Calculated properties

With DFT (r2SCAN), we obtain for Ru interstitial in a-HfO₂ (mean over cells' lowest sites) (remark: not checked against measurements; a learned potential made the glass) a transition level above valence band (+2/0) of 2.46 eV.
Calculations on Li on Zn's site next to N on O's site in InGaZnO4 in P2/m (with its cations ordered, on the O site with 2 Ga + 2 Zn neighbours at a mean 2.03 Å, net spin 1 μB at charge +1 and 0 μB at charge 0) with DD-r²SCAN (remark: one charge is never the lowest (negative U)) yield a transition level above valence band (+1/0) of 2.20 eV and a transition level below conduction band (+1/0) of 1.89 eV.
Calculations on C on O's site in ceria (CeO2) in Fm-3m with r²SCAN with HSE06 band edges (remark: a charge may not be stable; r2SCAN misplaces the host's 4f levels; an unsure finite-size correction; the host's gap may be too narrow) yield a transition level above valence band (+6/+4) of 2.52 eV and a transition level below conduction band (+6/+4) of 1.11 eV.
With HISS, we obtain for Co on Hf's site in HfSiO4 in I41/amd (net spin 5 μB at charge 0 and 4 μB at charge -1) (remark: this method missed its lab check) a transition level above valence band (0/-1) of 1.40 eV and a transition level below conduction band (0/-1) of 6.81 eV.
Calculations on N adatom on free-standing monolayer WSi₂N₄ with r²SCAN+rVV10 (remark: an unsure charge correction; such values missed their lab check) yield a transition level above valence band (-1/-2) of 2.46 eV, a transition level below conduction band (-1/-2) of -0.22 eV and a transition level relative to the vacuum level (-1/-2) of -2.75 eV.
Calculations on vanadium replacing Cd in greenockite (CdS) with r²SCAN+rVV10 with HSE06 band edges (remark: less sure for a partly filled d or f shell; a charge may not be stable; this method missed its lab check) yield a transition level above valence band (+2/+1) of 0.15 eV and a transition level below conduction band (+2/+1) of 2.08 eV.
Calculations on isolated tantalum adatom on an unsupported 2H-MoS₂ monolayer with dielectric-dependent range-separated hybrid r²SCAN (remark: the same atoms are lower as another defect; such values missed their lab check) yield a transition level above valence band (+1/0) of 1.42 eV, a transition level below conduction band (+1/0) of 1.34 eV and a transition level relative to the vacuum level (+1/0) of -5.24 eV.
Calculations on Si replacing Al adjacent to a N vacancy in AlN (net spin 1 μB at charge +3 and 0 μB at charge +2, in a metastable form at charge +3) with HISS (remark: one charge is never the lowest (negative U); the pair isn't bound at some charges; this method missed its lab check) yield a transition level above valence band (+3/+2) of 0.96 eV and a transition level below conduction band (+3/+2) of 5.65 eV.
Calculations on Ta replacing Cd in CdTe with hybrid DFT (HSE06) (remark: spin-orbit coupling matters here, and is left out; less sure for a partly filled d or f shell; a charge may not be stable) yield a transition level above valence band (+3/+2) of 0.13 eV and a transition level below conduction band (+3/+2) of 1.45 eV.
Calculations on an interstitial Ti atom in ZrSiO₄ in #141 with hybrid DFT (HSE06) (remark: a lower state may be missing; less sure for a partly filled d or f shell; the carriers may be the host's own; a charge may not be stable; the host's gap may be too narrow; this method missed its lab check) yield a transition level above valence band (0/-1) of 5.87 eV and a transition level below conduction band (0/-1) of 0.59 eV.
With DFT (r2SCAN), we obtain for Ag_i in a-SiCN:H ([H] = 39 at.%) (mean over cells' lowest sites) (remark: not checked against measurements; the glass is a bond-switching model; charge or spin leaves the guest in some cells; inside a band) a transition level above valence band (+2/+1) of -0.49 eV.
With DD-r²SCAN, we obtain for an O interstitial in monoclinic Ga₂O₃ (net spin 0 μB at charge 0 and 1 μB at charge -1, in a metastable form at charge 0) (remark: one charge is never the lowest (negative U)) a transition level above valence band (0/-1) of 4.12 eV and a transition level below conduction band (0/-1) of 1.42 eV.
Calculations on Ba replacing Mo in 2H-MoSe₂ in #194 with r²SCAN+rVV10 with HSE06 band edges (remark: not converged with the cell's size) yield a transition level above valence band (+1/0) of 0.15 eV, a transition level below conduction band (+1/0) of 1.24 eV, a transition level above valence band (0/-1) of 0.40 eV and a transition level below conduction band (0/-1) of 0.99 eV.
With DFT (r2SCAN), we obtain for C replacing O adjacent to Si replacing Hf in monoclinic HfO₂ (on the O site with 4 Hf neighbours at a mean 2.20 Å, net spin 0 μB at charge 0 and 1 μB at charge -1) (remark: it has rearranged away from the named sites; one charge is never the lowest (negative U); this method missed its lab check) a transition level above valence band (0/-1) of 2.44 eV and a transition level below conduction band (0/-1) of 2.15 eV.
Calculations on Al replacing Si adjacent to an interstitial H atom in Si₂N₂O in #36 (in its lowest form at each charge) with hybrid DFT (HSE06) (remark: the pair may not be bound; not checked against measurements) yield a transition level above valence band (0/-2) of 4.73 eV, a pressure coefficient of the transition level's height above the valence band (0/-2) of 25 meV/GPa and a pressure coefficient of the transition level's depth below the conduction band (0/-2) of 33 meV/GPa.
With DD-RSH-CAM, we obtain for an interstitial Mo atom in inverse spinel Zn₂SnO₄ in #91 (remark: a lower state may be missing; the guest may have taken a host atom's site; less sure for a partly filled d or f shell; the host's gap may be too wide; this method missed its lab check) a transition level above valence band (+4/+3) of 2.65 eV and a transition level below conduction band (+4/+3) of 2.13 eV.